crystal	space group	system	theory	result
stannite Cu2CdGeS4	-	-	PET-OMAD-S (machine-learned potential)	shear modulus (Hill average) 26.92 GPa; Young's modulus (Hill average) 72.33 GPa; elastic constant C11 101.9 GPa; elastic constant C12 69.90 GPa; elastic constant C13 65.22 GPa; elastic constant C33 90.49 GPa
Sr2Ag2Pd2ZnGe3	P2	2:2 superlattice	PET-OMAD-S (machine-learned potential)	volume 20.1 Å³ per atom